Computed values

We ran hybrid DFT (HSE06) on YSi2TaS8 in I-4m2 and found that its average electron effective mass is 1.09 m0.
When rock-salt cesium fluoride in Fm-3m is calculated with WC, the average electron effective mass is 0.40 m0.